Formula  Space group  Case  Functional  Remark  Result
Hf1 N2 Zr1  P4/nmm  -1% biaxial strain in the (001) plane  DFT (PBE)  -  density of states within about 0.2 eV of the Fermi level 0.307 states/eV per atom; energy relative to the unstrained cell 4.757 meV/atom; mean in-plane stress, positive in tension -6.573 GPa
ZrTa3Si4  Pm  +5.4% shear strain between [001] and [010]  DFT (PBEsol)  -  density of states within about 0.2 eV of the Fermi level 0.473 states/eV per atom; energy relative to the unstrained cell 20.15 meV/atom; shear stress 7.741 GPa
P2 S1 Zn4  P4/mmm  -  WC  doubtful  density of states within about 0.2 eV of the Fermi level 0.300 states/eV per atom
WC-type NbN  -  -0.5% uniaxial strain along [0001]  r2SCAN meta-GGA  -  density of states within about 0.2 eV of the Fermi level 0.087 states/eV per atom; energy relative to the unstrained cell 0.666 meV/atom; uniaxial stress, positive in tension -3.851 GPa
Ge1 Sn1 Te2  Pmn2₁  -2.25% biaxial strain in the (010) plane  r2SCAN meta-GGA  doubtful  density of states within about 0.2 eV of the Fermi level 0.043 states/eV per atom
Mo1 N2 Zr1  P4/mmm  -  RPBE  -  density of states within about 0.2 eV of the Fermi level 0.636 states/eV per atom; mean Fermi velocity 4.977 10⁵ m/s
Co1 Fe1 Pt1  P3m1  -  DFT (PBE)  -  density of states within about 0.2 eV of the Fermi level 1.137 states/eV per atom; mean Fermi velocity 2.779 10⁵ m/s; spin polarisation near the Fermi level -68.73 %; largest spin moment on one atom 2.761 μB
As1 Br3 Cu1 Rb4  P-6m2  -  DFT (PBE)  -  density of states within about 0.2 eV of the Fermi level 0.251 states/eV per atom